First-principles data

According to ωB97M-V//ωB97X-D3(BJ), the gas-phase dissociative ionization e⁻ + ZnEt2(AsH3) → ZnEt(AsH3)⁺ + C2H5 + 2 e⁻ (remark: not checked against measurements) has an E$_{th}$ (thermochemical, 0 K) of 8.26 eV.
According to r²SCAN+rVV10, an inhibitor layer of aniline (bound by aniline → C6H6N* + ½ H2) on bare WC(0001), ending in W (0.88 nm² cell, 1.1 molecules per nm²) (remark: another form of the layer is likelier) has a work function (WF) of 3.75 eV.
At the DFT (PBEsol) level, the Cr$_\text{Al}$ defect in B2 AlNi (space group Pm$\bar{3}$m, cubic) (remark: not checked against measurements) shows an elastic dipole P, with P$_{ij}$ = P δ$_{ij}$ (positive for expansion of the host) of 0.1 eV.
According to r²SCAN+rVV10 with PBEsol's Born charges and ε∞, perovskite KNbO3 ((001) film at -2% biaxial strain, space group P4mm, pseudocubic axes a ≤ b, single domain at 0 K and fixed strain) (remark: this method missed its lab check; the cell is polar, so this may be a frozen ferroelectric's response; r2SCAN+rVV10 missed a lab check of how strain shifts anatase's soft mode) has an out-of-plane ΔP at 1 MV/cm (softer polarity) of 1.19 μC/cm² and a volumetric energy storage density (ESD) at 1 MV/cm across the film thickness in the softer bias polarity of 0.60 J/cm³.
At the hybrid DFT (HSE06) level, the (P$_\text{Si}$–P$_\text{Si}$) defect complex in alpha-quartz SiO$_2$ (space group P3$_2$21, trigonal) (charge +1, spin 1/2, about C1 symmetry, nucleus: O with 2 P at 1.50 to 1.93 Å, 1.93 Å from the atom with the most spin) (remark: this charge is never the stable one) shows a smallest-magnitude principal value of the ¹⁷O hyperfine tensor of -182 MHz, a principal component of A(¹⁷O) with the second-largest magnitude of -183 MHz, a ¹⁷O HFC principal value A$_{ii}$ (greatest in magnitude) of -256 MHz and a core correction A$_{1c}$ to the ¹⁷O Fermi-contact hyperfine coupling of 17.2 MHz.
At the HSE06 + Boltzmann transport with a constant mean free path level, cubic Laves phase LaAl$_2$ (r2SCAN structure) (remark: the same calculation in r2SCAN missed its lab check) shows a normal Hall coefficient at 295 K (low field, negative for n-type conduction) of 3.92 ×10⁻¹⁰ m³/C.
At the DFT (r2SCAN) level, the Pt$_\text{Si}$ defect in Si (net spin 1 μB at charge +1 and 0 μB at charge 0) (remark: the spin is unsure; such energies were too low in their lab check) shows a vertical photoluminescence energy for electron capture at charge +1 of 0.41 eV, a vertical defect-to-conduction-band transition energy, initial charge 0 of 0.66 eV, a vertical emission energy for radiative hole capture at charge state 0 of 0.11 eV and a vertical photoionisation energy for hole release from charge state +1 of 0.37 eV.
At the rev-vdW-DF2 level, the band of the torsion of OH bonded to Ga (mixed with the Ga-O stretch of OH bonded to Ga; torsion of OH2 bonded to Ga; the highest in wavenumber of 4 such; one mode per cell) on GaN(0001) with a full mixed monolayer on the first-layer Ga atoms (75% OH, 25% H$_2$O) (1.0 nm² cell) (remark: the slab has an unscreened polarization field) shows a harmonic vibrational frequency of 638 cm^-1.
According to r²SCAN+rVV10, wurtzite AlN with Sc on 25% of the cation sites ((0001) film at 0% biaxial strain, one quasi-random Al36Sc12N48 cell) (remark: this method missed its lab check) has an in-plane optical dielectric constant (perpendicular to c) of 4.79 and an electronic dielectric constant along [0001] of 5.01.
At the DFT (r2SCAN) level, an O vacancy near the interface of SiO$_2$ on polar GaN surfaces (5.9 Å into the amorphous SiO2 from interface 2, the N face, (000-1), of GaN against SiO2, at a site bonded to 2 Si) (remark: one site in one model; includes a wider rearrangement of the stack; not converged with the cell's size; the same calculation in HSE06 missed its lab check) shows a defect effective U parameter centered on charge state +1 of -0.69 eV.
At the hybrid DFT (HSE06) level, the Σ35 (513)[11-2] symmetric tilt grain boundary in diamond-cubic Ge (remark: from thin grains and few k-points, so it can be tenths of an eV off) shows a calculated band gap E$_g$ of 1.02 eV, a highest occupied level relative to the bulk VBM of -0.08 eV and a lowest unoccupied level relative to the bulk conduction band minimum of 0.23 eV.
At the r²SCAN+rVV10 on rescaled rev-vdW-DF2 geometries level, substitutional Cl at a site 2.2 Å below the W(110) surface (remark: the same calculation in rev-vdW-DF2 missed its lab check on pure metals) shows a substitutional formation energy E$_f$ (μ_Cl from gaseous HCl minus 1/2 H$_2$, μ_W from bulk solid W) of 5.13 eV and a seg. energy (ref. like site at depth 4.4 Å, negative favors this site) of -0.25 eV.
At the r²SCAN with semicore states level, an In atom (bonded to 5 O at 2.03 to 2.46 Å) in a-In-Ga-O (cation ratio In:Ga = 2:1) (defect-free, quenched sample 1) (remark: such values missed their lab check, which had only other elements; a learned potential made the glass) shows a ¹¹⁵In NMR quadrupolar coupling parameter C_Q of 209 MHz.
According to harmonic transition-state theory on optB88-vdW//rev-vdW-DF2, Ir(CH$_2$CHCH$_2$)$_2$* + H* -> Ir(CH$_2$CHCH$_2$)* + CH$_3$CHCH$_2$* on Ir (211) (remark: the same calculation in rev-vdW-DF2 missed its lab check on barriers) has a log10(k$_f$/s⁻¹) at 200 °C, per site at unit coverages of 0.1, a log10(k$_f$/s⁻¹) at 300 °C, per site at unit coverages of 2.3, a log10(k$_f$/s⁻¹) at 400 °C, per site at unit coverages of 3.9 and a log₁₀(k_−1/s⁻¹), reverse step, per site with θ = 1 for each reacting adsorbate, T = 300 °C of 3.0.
According to hybrid DFT (HSE06), a-InGaZnO$_4$ with interstitial H (remark: a learned potential made the glass; not checked against measurements; the RPA puts such levels lower in energy) has a site-to-site standard deviation of the charge transition level ε(+1/-1) with the -1 state restricted to the hydride of 0.18 eV.
According to DFT (r2SCAN), V_O near the a-HfO$_2$/a-In$_2$O$_3$ interface (6.5 Å into the amorphous In2O3 from interface 2, at a site bonded to 4 In) (remark: one site in one model; not converged with the cell's size; a lower structure may be missing; the same calculation in HSE06 missed its lab check) has a defect effective U parameter centered on charge state +1 of -0.84 eV.